{"compound": "ScNb3", "space_group": "P2/m", "method": "PET-OMat-S (machine-learned potential)", "volume [Å³/atom]": 19.2}